Relaxed structures from a DFT study of these cases:
- W on Ga's site with added H near the interface of amorphous SiO2 on amorphous InGaZnO4
- W on Ga's site near the interface of amorphous SiO2 on amorphous InGaZnO4

They can include metastable forms and reference structures, such as a clean host or a free molecule. Learned potentials proposed many of the starting structures, and made any amorphous part.

A periodic cell (Ga19In20O150Si35WZn20, charge -3), relaxed in r2SCAN:
245
Lattice="11 0 0 0 11 0 0 0 26.3236" pbc="T T T"
O 7.625 10.02 0.12
Si 9.309 10.076 0.125
O 9.805 0.542 0.427
O 6.766 1.909 0.38
O 1.468 7.536 0.46
Zn 8.858 2.128 0.613
O 4.597 3.632 0.582
Zn 0.444 5.8 0.613
Ga 6.281 0.182 0.713
O 2.051 2.545 0.715
O 2.117 10.514 0.776
In 5.318 5.841 0.929
O 9.559 6.006 1.084
O 6.566 7.543 1.187
O 9.945 9.017 1.201
Ga 0.849 8.686 1.939
Zn 2.988 3.878 1.968
In 8.553 7.538 1.984
In 1.895 1.013 2.202
O 9.051 3.247 2.165
O 1.072 4.755 2.21
O 6.084 10.791 2.471
O 4.252 5.367 2.696
Zn 4.683 9.31 2.655
O 2.659 8.417 2.803
Ga 10.692 3.63 2.863
O 10.944 7.468 3.138
O 0.734 10.251 3.126
O 6.026 2.858 3.166
O 0.442 2.027 3.33
O 3.547 10.874 3.288
O 3.144 2.498 3.405
Zn 7.88 2.495 3.48
Zn 3.654 6.981 3.719
Ga 5.581 4.538 3.764
O 8.157 8.547 3.785
O 7.046 5.657 3.937
Zn 0.818 5.907 3.929
Zn 7.422 10.299 3.856
In 5.043 1.196 3.958
Ga 2.271 9.806 4.104
O 8.58 0.829 4.222
O 5.124 8.204 4.26
O 10.388 4.524 4.524
In 10.655 0.603 4.665
Zn 6.825 7.399 4.926
In 9.968 8.177 4.856
O 2.431 6.151 4.973
Ga 2.573 2.223 5.147
O 6.179 10.907 5.276
O 1.769 0.576 5.36
O 4.8 4.59 5.446
In 8.433 4.945 5.388
O 7.322 3.15 5.597
O 2.659 9.011 5.689
O 10.644 9.84 5.812
O 4.282 1.897 5.877
Zn 5.043 9.316 5.922
O 8.621 6.952 5.97
O 0.216 6.992 6.159
In 7.904 1.202 6.34
O 10.094 1.848 6.327
O 1.887 3.559 6.272
Zn 10.881 3.636 6.339
Ga 3.196 4.978 6.296
Ga 1.938 7.514 6.513
Ga 5.683 3.509 6.713
O 6.194 7.923 6.954
In 1.988 10.487 7.199
O 9.453 4.733 7.339
O 3.096 6.398 7.462
Ga 9.998 6.614 7.542
O 4.278 10.157 7.524
O 8.179 10.473 7.466
Ga 4.541 0.984 7.592
O 6.166 1.839 7.627
O 6.597 4.896 7.7
Zn 10.044 9.82 7.671
O 4.017 3.881 7.88
Ga 7.525 8.795 7.879
O 2.789 1.238 8.182
O 1.646 8.609 8.184
Zn 10.37 1.635 8.332
Ga 2.402 3.007 8.421
Zn 5.638 6.586 8.366
O 9.221 8.118 8.384
O 8.501 2.17 8.549
O 0.354 10.99 8.458
Ga 7.991 4.006 8.597
O 0.568 3.217 8.738
O 0.351 6.134 8.823
In 2.298 6.912 9.407
Ga 6.873 1.422 9.475
O 4.364 7.606 9.599
O 6.835 9.093 9.593
In 4.76 9.611 9.592
O 5.107 0.7 9.701
Ga 10.787 4.623 9.676
Zn 4.842 4.067 9.774
O 6.634 3.281 9.947
Zn 1.009 9.621 9.925
O 8.944 4.847 9.991
O 3.156 2.991 10.217
O 6.318 6.132 10.462
O 3.5 5.484 10.587
O 2.929 10.069 10.75
In 8.479 9.437 10.815
O 10.385 10.275 10.816
In 3.208 1.085 10.931
O 7.745 0.69 11.035
O 1.412 7.984 11.082
Ga 7.954 5.882 11.229
O 0.594 4.916 11.325
Ga 4.768 6.644 11.331
O 9.841 2.553 11.407
Zn 2.416 4.165 11.552
Ga 10.617 0.891 11.668
In 7.812 2.833 11.738
O 9.058 7.297 11.665
O 1.315 1.57 11.924
In 0.217 6.837 12.313
O 5.786 2.504 12.383
O 4.68 8.278 12.351
O 7.614 4.728 12.643
Zn 10.752 3.767 12.653
In 2.567 8.966 12.745
O 7.714 9.425 12.882
O 3.661 1.101 13.044
Zn 7.984 0.37 13.126
O 4.552 5.615 13.115
O 9.963 0.119 13.312
O 2.15 6.78 13.427
Si 5.138 1.551 13.539
O 2.426 4.079 13.491
W 5.833 9.182 13.547
O 5.974 0.105 13.627
O 10.261 5.474 13.643
Zn 8.725 7.87 13.569
O 10.59 8.452 13.656
In 5.977 4.193 13.91
Si 3.079 5.533 13.901
O 1.369 10.404 13.925
In 1.838 1.732 13.994
O 8.21 2.136 13.96
Si 10.819 9.986 14.126
O 10.879 2.645 14.209
O 6.743 7.637 14.316
O 3.997 9.424 14.492
O 5.178 2.475 14.83
Si 9.44 2.526 14.952
Si 9.806 5.408 15.18
O 8.727 6.633 15.442
O 9.097 4.01 15.545
O 3.408 5.628 15.498
O 6.408 5.263 15.572
Si 7.078 6.676 15.622
O 10.22 10.026 15.65
O 2.191 2.004 15.959
O 0.088 5.636 16.125
Si 4.044 9.773 16.086
O 9.635 1.543 16.224
O 5.307 10.745 16.332
O 2.724 10.512 16.646
O 7.837 10.735 16.615
Si 9.431 0.004 16.652
Si 3.601 5.139 17.02
O 6.693 7.433 16.994
O 4.271 8.476 17.01
O 4.409 3.768 17.086
Si 2.491 1.044 17.181
Si 6.47 0.255 17.303
O 6.339 1.859 17.458
Si 0.589 5.495 17.636
O 2.12 4.982 17.687
Si 5.294 7.533 17.82
O 4.485 6.15 17.943
Si 4.972 2.575 17.981
O 3.796 1.468 18.073
O 9.981 10.742 18.147
O 1.27 1.045 18.244
O 0.515 6.99 18.274
O 10.601 4.517 18.474
O 6.365 10.624 18.79
Si 10.921 0.722 19.029
O 10.035 2.052 19.285
O 5.747 8.116 19.272
O 5.358 3.152 19.451
O 2.554 8.086 19.604
Si 1.096 7.382 19.717
Si 10.329 3.559 19.75
Si 5.828 9.619 19.916
O 4.295 9.937 20.349
O 0.286 0.039 20.439
O 3.11 4.087 20.419
O 0.111 8.414 20.477
O 1.252 6.03 20.575
O 0.653 3.496 20.668
Si 4.684 3.894 20.698
O 9.091 4.098 20.654
O 5.282 5.387 20.908
Si 3.284 8.8 20.875
Si 1.743 4.587 21.093
O 6.712 9.76 21.246
Si 0.566 9.731 21.325
O 4.01 7.642 21.744
O 2.131 9.554 21.714
O 4.893 3.025 22.038
Si 5 6.42 22.125
Si 8.778 3.995 22.247
O 7.477 3.08 22.499
O 6.439 7.009 22.491
O 1.894 4.721 22.68
O 10.78 9.853 22.7
O 6.054 0.85 22.778
O 8.866 8.08 22.837
Si 6.729 10.378 22.773
O 8.516 5.467 22.879
Si 6.064 2.441 22.99
O 10.102 3.449 22.986
O 8.306 10.634 23.105
Si 7.849 6.899 23.246
O 4.333 5.569 23.348
Si 9.403 9.5 23.434
O 6.047 9.398 23.819
Si 2.856 5.126 23.909
O 5.732 2.841 24.514
Si 10.53 3.473 24.564
O 2.279 6.471 24.611
O 0.716 2.391 24.749
O 2.901 3.796 24.832
O 7.623 6.918 24.849
O 2.783 9.171 25.034
O 9.713 9.434 25
O 2.964 1.006 25.076
O 10.878 4.955 25.157
O 9.116 3.168 25.328
Si 2.198 2.426 25.433
In 6.14 8.475 25.648
Si 2.677 7.656 25.666
In 8.672 5.258 25.76
Si 3.143 10.558 25.86
Si 5.912 3.191 26.099
O 4.213 7.318 26.141
O 6.789 4.568 26.258
O 4.747 10.399 26.295

A periodic cell (Ga19In20O150Si35WZn20, charge -2, net moment 1 μB), relaxed in r2SCAN:
245
Lattice="11 0 0 0 11 0 0 0 26.3236" pbc="T T T"
O 4.746 10.364 0.001
O 7.616 10.011 0.133
Si 9.304 10.08 0.114
O 9.781 0.554 0.404
O 6.736 1.915 0.381
O 1.505 7.518 0.482
Zn 8.848 2.145 0.614
O 4.608 3.715 0.569
Zn 0.454 5.799 0.599
Ga 6.275 0.184 0.717
O 2.094 2.537 0.714
O 2.105 10.488 0.786
In 5.358 5.836 0.945
O 9.565 6.026 1.048
O 6.623 7.508 1.165
O 9.96 9.038 1.195
Ga 0.874 8.712 1.928
Zn 2.99 3.896 1.971
In 8.604 7.55 1.986
In 1.893 1.021 2.198
O 9.052 3.256 2.167
O 1.074 4.76 2.201
O 6.072 10.801 2.476
O 4.272 5.401 2.694
Zn 4.648 9.358 2.674
O 2.669 8.449 2.816
Ga 10.692 3.64 2.865
O 10.938 7.488 3.123
O 0.728 10.267 3.13
O 6.023 2.882 3.159
O 0.45 2.042 3.334
O 3.529 10.914 3.298
O 3.149 2.53 3.41
Zn 7.877 2.515 3.485
Zn 3.653 7.003 3.731
Ga 5.581 4.553 3.779
O 8.16 8.56 3.765
O 7.046 5.677 3.93
Zn 0.813 5.925 3.915
Zn 7.413 10.31 3.862
In 5.042 1.225 3.964
Ga 2.256 9.84 4.125
O 8.572 0.843 4.224
O 5.126 8.226 4.245
O 10.381 4.549 4.516
In 10.648 0.62 4.664
Zn 6.824 7.421 4.914
In 9.97 8.196 4.854
O 2.422 6.166 4.965
Ga 2.567 2.241 5.145
O 6.165 10.923 5.274
O 1.769 0.591 5.368
In 8.427 4.971 5.395
O 4.795 4.616 5.452
O 7.312 3.172 5.593
O 2.666 9.027 5.696
O 10.658 9.855 5.811
O 4.277 1.922 5.883
Zn 5.03 9.333 5.92
O 8.615 6.984 5.975
O 0.21 7.013 6.167
In 7.903 1.228 6.343
O 10.096 1.872 6.32
O 1.883 3.575 6.274
Zn 10.879 3.662 6.331
Ga 3.184 4.995 6.292
Ga 1.931 7.534 6.514
Ga 5.673 3.525 6.719
O 6.184 7.939 6.939
In 1.986 10.507 7.209
O 9.454 4.758 7.337
O 8.182 10.48 7.436
O 3.08 6.411 7.46
O 4.273 10.175 7.53
Ga 4.536 1 7.59
O 6.16 1.851 7.633
Ga 9.995 6.639 7.553
O 6.6 4.912 7.695
Zn 10.043 9.841 7.664
O 4.017 3.9 7.888
Ga 7.518 8.812 7.856
O 2.789 1.256 8.198
O 1.64 8.627 8.191
Zn 10.372 1.66 8.323
Zn 5.636 6.597 8.348
Ga 2.403 3.027 8.427
O 9.213 8.144 8.403
O 0.348 0.011 8.463
O 8.499 2.183 8.53
Ga 7.992 4.018 8.593
O 0.57 3.237 8.739
O 0.345 6.159 8.837
In 2.296 6.926 9.406
Ga 6.872 1.436 9.475
O 4.361 7.625 9.572
O 6.832 9.116 9.573
In 4.753 9.628 9.597
O 5.103 0.711 9.717
Ga 10.792 4.638 9.681
Zn 4.846 4.076 9.783
O 6.642 3.299 9.943
Zn 1.002 9.632 9.924
O 8.95 4.855 9.986
O 3.149 3.016 10.228
O 6.328 6.167 10.448
O 3.515 5.514 10.589
O 2.901 10.09 10.745
In 8.487 9.392 10.781
O 10.365 10.262 10.805
In 3.205 1.104 10.926
O 7.759 0.7 11.009
O 1.409 7.994 11.092
Ga 7.955 5.881 11.218
O 0.604 4.927 11.328
Ga 4.781 6.693 11.308
O 9.841 2.558 11.395
Zn 2.439 4.204 11.567
Ga 10.59 0.885 11.656
In 7.807 2.833 11.75
O 9.056 7.294 11.662
O 1.3 1.54 11.918
O 4.717 8.433 12.22
In 0.212 6.84 12.321
O 5.758 2.545 12.358
Zn 10.766 3.759 12.645
O 7.607 4.744 12.637
In 2.583 8.961 12.729
O 7.689 9.393 12.801
O 3.661 1.096 13.043
Zn 7.976 0.341 13.094
O 4.579 5.739 13.121
O 9.964 0.1 13.304
O 2.165 6.847 13.437
Si 5.143 1.573 13.522
O 2.473 4.148 13.49
O 5.99 0.138 13.565
O 10.268 5.466 13.634
Zn 8.686 7.87 13.574
W 5.814 9.187 13.567
O 10.555 8.434 13.655
O 8.223 2.124 13.916
In 5.958 4.234 13.895
Si 3.105 5.602 13.912
O 1.375 10.35 13.894
In 1.821 1.673 13.981
Si 10.814 9.963 14.117
O 10.888 2.634 14.201
O 6.745 7.805 14.54
O 3.968 9.239 14.559
O 5.193 2.503 14.81
Si 9.435 2.514 14.928
Si 9.806 5.394 15.171
O 8.732 6.626 15.431
O 9.082 3.999 15.514
O 3.43 5.661 15.512
O 6.389 5.309 15.552
O 10.24 10.025 15.646
Si 7.098 6.693 15.713
O 2.191 1.915 15.936
O 0.084 5.608 16.12
Si 4.027 9.685 16.128
O 9.608 1.53 16.2
O 5.309 10.67 16.254
O 7.827 10.696 16.575
Si 9.417 10.991 16.638
O 2.716 10.433 16.683
Si 3.606 5.119 17.023
O 4.395 3.732 17.063
O 4.342 8.441 17.095
Si 2.477 0.98 17.181
O 6.756 7.335 17.152
Si 6.448 0.193 17.265
O 6.308 1.794 17.432
Si 0.589 5.472 17.632
O 2.118 4.954 17.671
Si 5.325 7.465 17.919
Si 4.955 2.535 17.96
O 4.488 6.095 17.988
O 3.783 1.423 18.056
O 9.946 10.739 18.14
O 1.248 1.011 18.231
O 0.519 6.969 18.265
O 10.602 4.497 18.474
O 6.333 10.534 18.739
Si 10.899 0.702 19.027
O 10.027 2.04 19.291
O 5.346 3.116 19.427
O 5.741 8.056 19.376
O 2.549 8.07 19.602
Si 1.093 7.359 19.712
Si 10.329 3.546 19.756
Si 5.815 9.595 19.933
O 0.265 0.009 20.43
O 3.106 4.045 20.419
O 4.282 9.921 20.356
O 0.104 8.383 20.477
O 1.258 6.003 20.562
O 0.65 3.476 20.678
Si 4.683 3.862 20.68
O 9.098 4.101 20.666
O 5.27 5.361 20.887
Si 3.273 8.78 20.877
Si 1.746 4.565 21.092
Si 0.555 9.705 21.32
O 6.699 9.803 21.254
O 2.119 9.534 21.714
O 3.993 7.618 21.75
O 4.912 3.001 22.024
Si 4.996 6.398 22.102
Si 8.787 3.98 22.255
O 7.494 3.051 22.498
O 6.44 6.991 22.45
O 1.903 4.719 22.679
O 10.773 9.832 22.698
O 8.859 8.063 22.834
Si 6.722 10.377 22.794
O 6.044 0.844 22.862
O 8.509 5.441 22.923
Si 6.073 2.442 23
O 10.115 3.438 22.993
O 8.302 10.623 23.117
Si 7.833 6.888 23.231
O 4.353 5.546 23.341
Si 9.397 9.483 23.43
O 6.053 9.366 23.826
Si 2.881 5.093 23.903
O 5.748 2.902 24.512
Si 10.536 3.462 24.57
O 2.321 6.418 24.655
O 0.713 2.374 24.776
O 2.922 3.746 24.805
O 7.59 6.913 24.835
O 2.805 9.134 25.049
O 9.697 9.415 25
O 2.967 0.971 25.088
O 10.886 4.948 25.157
O 9.113 3.178 25.328
Si 2.208 2.4 25.429
In 8.685 5.273 25.721
Si 2.712 7.622 25.685
In 6.163 8.47 25.655
Si 3.142 10.525 25.873
Si 5.922 3.221 26.099
O 4.257 7.304 26.162
O 6.83 4.573 26.302

A periodic cell (Ga19In20O150Si35WZn20, charge +3), relaxed in r2SCAN:
245
Lattice="11 0 0 0 11 0 0 0 26.3236" pbc="T T T"
O 6.891 4.549 0.037
Si 9.33 10.102 0.13
O 7.635 9.98 0.182
O 4.69 10.274 0.193
O 6.708 1.9 0.391
O 1.555 7.464 0.527
O 9.774 0.554 0.559
Zn 8.846 2.157 0.56
O 4.634 3.77 0.567
Zn 0.457 5.783 0.561
Ga 6.282 0.162 0.71
O 2.101 2.498 0.708
O 2.017 10.382 0.803
In 5.421 5.816 0.924
O 9.555 6.009 1.023
O 6.635 7.506 1.195
O 10.007 9.028 1.18
Ga 0.922 8.757 1.85
Zn 3.034 3.878 1.893
In 8.639 7.574 1.901
In 1.866 1.002 2.155
O 9.147 3.184 2.182
O 1.109 4.747 2.196
O 6.088 10.818 2.494
Zn 4.608 9.399 2.567
O 4.35 5.426 2.692
O 2.726 8.466 2.813
Ga 10.751 3.633 2.883
O 0.003 7.51 3.103
O 0.731 10.284 3.144
O 6.092 2.88 3.191
O 3.507 10.945 3.267
Zn 7.923 2.442 3.41
O 3.229 2.561 3.357
O 0.599 2.103 3.493
Zn 3.698 7.011 3.707
O 8.194 8.537 3.719
Ga 5.596 4.536 3.787
Zn 0.873 5.939 3.837
In 5.04 1.233 3.901
O 7.074 5.641 3.948
Zn 7.403 10.278 3.854
Ga 2.272 9.842 4.108
O 8.576 0.809 4.244
O 5.171 8.254 4.2
O 10.391 4.568 4.519
In 10.657 0.603 4.655
Zn 6.85 7.407 4.83
In 10.005 8.167 4.806
Ga 2.494 2.248 5.017
O 2.452 6.166 4.953
O 6.155 10.944 5.287
O 1.787 0.572 5.382
In 8.441 4.946 5.392
O 4.824 4.628 5.464
O 7.315 3.166 5.684
O 2.683 9.025 5.685
O 4.25 1.948 5.798
O 10.631 9.837 5.792
Zn 5.05 9.293 5.878
O 8.635 6.977 5.96
O 1.887 3.548 6.249
O 0.235 7.032 6.169
In 7.878 1.201 6.336
O 10.084 1.857 6.318
Zn 10.885 3.641 6.285
Ga 3.195 4.965 6.272
Ga 1.976 7.503 6.458
Ga 5.674 3.508 6.72
O 6.181 7.901 6.954
In 1.973 10.481 7.184
O 9.455 4.742 7.343
Ga 4.519 0.95 7.355
O 3.134 6.404 7.441
Ga 10.009 6.632 7.521
O 4.327 10.133 7.511
O 8.147 10.463 7.47
Zn 10.017 9.848 7.617
O 6.098 1.795 7.68
O 6.564 4.864 7.762
Ga 7.532 8.762 7.831
O 3.995 3.858 7.863
O 2.856 1.179 8.206
O 1.69 8.619 8.192
Zn 10.359 1.646 8.295
Zn 5.642 6.574 8.344
Ga 2.406 2.95 8.377
O 9.233 8.137 8.399
O 0.339 10.99 8.445
O 8.475 2.125 8.547
Ga 7.992 3.968 8.587
O 0.585 3.194 8.726
O 0.362 6.139 8.809
In 2.306 6.892 9.356
Ga 6.842 1.371 9.495
In 4.787 9.614 9.546
Ga 10.8 4.612 9.63
O 6.853 9.028 9.574
Zn 4.848 3.97 9.715
O 4.341 7.636 9.674
Zn 0.949 9.573 9.833
O 5.157 0.603 9.934
O 6.647 3.23 9.962
O 8.96 4.822 9.975
O 3.136 2.964 10.204
O 6.339 6.133 10.376
O 3.508 5.449 10.5
In 8.504 9.382 10.716
O 2.907 10.035 10.781
O 10.371 10.21 10.794
In 3.228 1.065 10.902
O 1.361 7.963 11.028
O 7.799 0.561 11.052
Ga 7.955 5.862 11.17
O 0.599 4.907 11.294
Ga 4.793 6.563 11.254
O 9.835 2.515 11.36
Zn 2.449 4.168 11.534
Ga 10.572 0.846 11.642
O 8.974 7.35 11.62
In 7.82 2.81 11.744
O 1.297 1.448 11.898
O 5.778 2.489 12.343
In 0.258 6.794 12.302
O 4.93 8.501 12.26
Zn 10.758 3.751 12.605
O 7.596 4.74 12.594
In 2.466 9.009 12.591
O 3.641 1.064 13.023
O 4.646 5.79 13.043
Zn 7.984 0.316 13.114
O 7.542 9.271 13.059
O 9.944 0.023 13.271
O 2.473 4.297 13.43
O 2.294 7.001 13.353
Si 5.107 1.563 13.502
Zn 8.761 7.788 13.549
O 5.937 0.076 13.556
O 10.246 5.503 13.588
O 10.595 8.4 13.607
W 5.739 9.183 13.682
O 8.215 2.104 13.88
In 5.984 4.188 13.892
Si 3.172 5.699 13.871
O 1.381 10.293 13.874
In 1.78 1.601 13.972
O 10.873 2.625 14.131
Si 10.807 9.919 14.126
O 4.104 9.369 14.634
O 6.296 7.793 14.722
O 5.179 2.479 14.788
Si 9.432 2.519 14.899
Si 9.738 5.44 15.124
O 8.563 6.676 15.214
O 9.05 4.022 15.422
O 3.5 5.757 15.453
O 6.362 5.243 15.551
O 10.226 10.006 15.631
Si 6.981 6.652 15.765
O 2.221 1.943 15.869
O 9.646 1.531 16.144
O 10.916 5.768 16.137
Si 4.075 9.781 16.287
O 5.394 10.7 16.29
O 7.863 10.739 16.632
Si 9.457 0.009 16.66
O 2.729 10.509 16.707
O 4.38 3.784 17.007
Si 3.576 5.165 16.984
O 4.375 8.467 17.118
Si 2.482 1.082 17.184
O 6.743 7.258 17.217
Si 6.503 0.262 17.349
O 6.329 1.863 17.436
O 2.05 4.994 17.505
Si 0.533 5.548 17.624
Si 4.97 2.622 17.948
O 3.809 1.493 18.022
O 4.421 6.128 17.993
Si 5.307 7.466 17.999
O 10.034 10.783 18.132
O 1.243 1.168 18.194
O 0.545 7.024 18.282
O 10.576 4.545 18.454
O 6.337 10.591 18.802
Si 10.934 0.789 19.041
O 10.007 2.092 19.293
O 5.349 3.224 19.397
O 5.747 8.099 19.412
Si 1.092 7.405 19.748
O 2.565 8.087 19.654
Si 10.32 3.603 19.757
Si 5.805 9.638 19.994
O 0.36 0.083 20.411
O 3.111 4.135 20.396
O 4.268 9.956 20.383
O 0.104 8.455 20.477
O 0.658 3.513 20.649
O 1.218 6.045 20.6
Si 4.685 3.941 20.671
O 9.11 4.181 20.685
O 5.283 5.432 20.9
Si 3.268 8.814 20.935
Si 1.741 4.604 21.091
Si 0.564 9.773 21.321
O 6.671 9.811 21.329
O 4.008 7.668 21.818
O 2.108 9.559 21.771
O 4.92 3.058 22.003
Si 5.003 6.435 22.138
Si 8.8 4.009 22.266
O 7.504 3.084 22.498
O 6.447 7.023 22.52
O 1.916 4.706 22.688
O 10.726 9.943 22.664
O 6.011 0.89 22.884
O 8.876 8.095 22.894
Si 6.678 10.419 22.854
Si 6.073 2.489 22.979
O 10.135 3.443 22.982
O 8.529 5.445 23.035
O 8.248 10.648 23.207
Si 7.853 6.916 23.265
O 4.37 5.547 23.366
Si 9.395 9.545 23.439
Si 2.915 5.025 23.902
O 5.973 9.453 23.922
O 5.768 2.956 24.508
Si 10.55 3.42 24.551
O 0.706 2.316 24.788
O 2.953 3.649 24.778
O 2.354 6.296 24.758
O 7.599 6.942 24.883
O 9.747 9.502 25.01
O 2.834 9.052 25.082
O 2.967 0.882 25.156
O 10.892 4.899 25.18
O 9.106 3.155 25.294
Si 2.21 2.333 25.408
In 8.714 5.258 25.642
Si 2.754 7.541 25.712
In 6.188 8.446 25.653
Si 3.115 10.434 25.916
Si 5.942 3.23 26.085
O 4.312 7.27 26.197

A periodic cell (Ga19In20O150Si35WZn20, charge +1), relaxed in r2SCAN:
245
Lattice="11 0 0 0 11 0 0 0 26.3236" pbc="T T T"
O 6.869 4.557 0.005
Si 9.315 10.098 0.116
O 4.736 10.3 0.093
O 7.621 9.978 0.177
O 6.713 1.905 0.416
O 9.753 0.565 0.483
O 1.547 7.484 0.523
Zn 8.837 2.169 0.62
O 4.633 3.763 0.581
Zn 0.448 5.795 0.586
Ga 6.28 0.167 0.733
O 2.148 2.509 0.734
O 2.081 10.424 0.822
In 5.4 5.814 0.93
O 9.543 6.038 1.003
O 6.622 7.499 1.172
O 9.999 9.045 1.177
In 8.621 7.586 1.898
Ga 0.928 8.743 1.889
Zn 3.017 3.884 1.968
In 1.905 1.012 2.203
O 9.07 3.257 2.195
O 1.085 4.749 2.196
O 6.077 10.79 2.502
O 4.329 5.419 2.695
Zn 4.644 9.377 2.684
O 2.751 8.461 2.824
Ga 10.716 3.63 2.872
O 10.998 7.496 3.095
O 6.033 2.857 3.179
O 0.749 10.252 3.154
O 3.532 10.939 3.326
O 0.48 2.039 3.352
O 3.169 2.549 3.438
Zn 7.889 2.506 3.482
O 8.181 8.547 3.688
Ga 5.589 4.528 3.79
Zn 3.694 7.003 3.755
O 7.055 5.643 3.923
Zn 0.847 5.926 3.886
Zn 7.445 10.3 3.85
In 5.062 1.212 3.999
Ga 2.277 9.835 4.136
O 8.577 0.844 4.233
O 5.169 8.232 4.274
O 10.404 4.549 4.518
In 10.659 0.624 4.663
In 9.988 8.183 4.792
Zn 6.864 7.41 4.876
O 2.445 6.151 4.956
Ga 2.578 2.221 5.158
O 6.218 10.908 5.293
O 1.759 0.58 5.403
In 8.446 4.954 5.38
O 4.811 4.6 5.46
O 7.333 3.174 5.599
O 2.657 9.022 5.704
O 10.495 9.872 5.782
O 4.28 1.887 5.906
O 8.618 6.971 5.889
Zn 5.088 9.323 5.953
O 0.214 7.028 6.129
In 7.924 1.221 6.349
O 10.102 1.883 6.316
O 1.905 3.562 6.294
Zn 10.9 3.668 6.33
Ga 3.202 4.991 6.294
Ga 1.931 7.526 6.51
Ga 5.696 3.534 6.739
O 6.227 7.956 6.999
In 2.037 10.502 7.236
O 9.469 4.773 7.32
O 3.072 6.406 7.456
Ga 10.012 6.645 7.517
O 4.293 10.166 7.537
Ga 4.572 0.994 7.629
O 6.189 1.866 7.623
O 8.135 10.559 7.613
O 6.617 4.92 7.711
Zn 10.026 9.868 7.662
O 4.042 3.908 7.893
Ga 7.532 8.839 7.933
O 2.816 1.254 8.239
O 1.632 8.626 8.178
Zn 10.401 1.671 8.313
O 9.234 8.145 8.331
O 0.362 0.013 8.436
Ga 2.427 3.037 8.415
Zn 5.684 6.608 8.401
O 8.537 2.2 8.538
Ga 8.001 4.019 8.608
O 0.592 3.251 8.735
O 0.363 6.166 8.799
In 2.301 6.944 9.396
Ga 6.929 1.404 9.455
O 4.367 7.631 9.579
In 4.77 9.619 9.624
O 5.146 0.686 9.678
Ga 10.789 4.66 9.651
O 6.852 9.041 9.668
Zn 4.878 4.075 9.804
O 6.667 3.267 9.939
Zn 0.96 9.623 9.905
O 8.951 4.908 9.963
O 3.178 3.026 10.219
O 6.276 6.104 10.456
O 3.478 5.531 10.57
O 2.886 10.095 10.675
O 10.325 10.284 10.763
In 3.156 1.101 10.867
In 8.434 9.47 10.914
O 7.747 0.646 11.033
O 1.386 8.009 11.065
Ga 7.928 5.878 11.223
O 0.585 4.934 11.304
Ga 4.747 6.683 11.339
O 9.809 2.562 11.364
Zn 2.421 4.203 11.54
Ga 10.568 0.897 11.646
O 8.992 7.328 11.665
In 7.79 2.792 11.763
O 1.276 1.557 11.866
O 4.664 8.418 12.241
O 5.752 2.497 12.322
In 0.236 6.837 12.312
Zn 10.722 3.779 12.614
O 7.591 4.717 12.62
In 2.567 8.972 12.714
O 3.626 1.075 12.969
O 7.726 9.388 12.996
O 4.56 5.668 13.087
O 9.963 0.1 13.275
Zn 7.989 0.331 13.295
O 2.159 6.798 13.389
O 5.928 0.058 13.489
Si 5.1 1.53 13.463
O 2.447 4.097 13.459
O 10.249 5.499 13.609
Zn 8.77 7.837 13.598
O 10.613 8.456 13.616
W 5.805 9.146 13.623
In 1.823 1.743 13.947
O 8.197 2.137 13.936
In 5.939 4.171 13.891
Si 3.085 5.555 13.891
O 1.383 10.39 13.852
Si 10.836 9.985 14.108
O 10.858 2.654 14.153
O 6.449 7.68 14.52
O 4.015 9.308 14.486
O 5.158 2.431 14.767
Si 9.434 2.542 14.934
Si 9.77 5.433 15.144
O 8.629 6.666 15.281
O 9.067 4.033 15.488
O 3.42 5.634 15.476
O 6.393 5.202 15.557
O 10.23 10.044 15.618
Si 7.011 6.624 15.695
O 2.176 1.956 15.897
O 10.984 5.713 16.14
Si 4.046 9.738 16.103
O 9.629 1.55 16.184
O 5.319 10.715 16.25
O 7.828 10.739 16.547
Si 9.424 0.012 16.637
O 2.714 10.474 16.601
Si 3.558 5.115 17.009
O 4.33 8.447 17.004
Si 2.464 1.013 17.143
O 4.372 3.744 17.051
O 6.708 7.302 17.111
Si 6.457 0.232 17.272
O 6.305 1.832 17.425
O 2.055 4.951 17.61
Si 0.539 5.51 17.64
Si 5.275 7.479 17.89
O 3.772 1.432 18.022
Si 4.94 2.553 17.958
O 4.42 6.121 17.958
O 9.943 10.76 18.134
O 1.23 1.03 18.18
O 0.521 6.995 18.288
O 10.557 4.531 18.48
O 6.346 10.561 18.738
Si 10.902 0.729 19.02
O 10.023 2.064 19.288
O 5.709 8.088 19.326
O 5.324 3.127 19.425
O 2.554 8.082 19.619
Si 1.095 7.378 19.737
Si 10.311 3.571 19.765
Si 5.8 9.616 19.92
O 4.271 9.949 20.344
O 0.294 0.036 20.413
O 3.097 4.059 20.429
O 0.106 8.408 20.492
O 1.258 6.024 20.592
O 0.637 3.499 20.676
Si 4.675 3.878 20.681
O 9.095 4.126 20.704
O 5.258 5.38 20.879
Si 3.275 8.805 20.889
Si 1.737 4.577 21.102
Si 0.562 9.736 21.318
O 6.669 9.784 21.262
O 2.12 9.553 21.734
O 4.016 7.652 21.767
O 4.922 3.028 22.033
Si 4.997 6.411 22.098
Si 8.797 3.973 22.29
O 7.507 3.044 22.535
O 6.455 6.977 22.458
O 1.9 4.704 22.698
O 10.758 9.878 22.687
Si 6.693 10.375 22.794
O 6.021 0.845 22.87
O 8.876 8.055 22.87
Si 6.072 2.443 23.001
O 10.133 3.423 23.014
O 8.519 5.417 23.04
O 8.269 10.614 23.126
Si 7.836 6.891 23.248
O 4.357 5.555 23.346
Si 9.395 9.504 23.42
Si 2.903 5.05 23.904
O 6.019 9.381 23.854
O 5.754 2.896 24.529
Si 10.552 3.43 24.585
O 2.344 6.34 24.729
O 0.721 2.342 24.828
O 2.954 3.689 24.798
O 7.567 6.934 24.86
O 9.703 9.465 24.998
O 2.977 0.916 25.142
O 2.827 9.083 25.083
O 10.892 4.921 25.183
O 9.117 3.164 25.337
Si 2.23 2.363 25.438
In 8.699 5.266 25.644
In 6.166 8.464 25.647
Si 2.744 7.57 25.708
Si 3.139 10.468 25.909
Si 5.935 3.22 26.101
O 4.299 7.276 26.183
